At the MACE-MPA-0 (machine-learned potential) level, KLiTa2O6 [No. 146] shows a C11 of 151.1 GPa, a C12 of 8.50 GPa, a C13 of 32.67 GPa, a C33 of 199.2 GPa and a C44 of -40.58 GPa.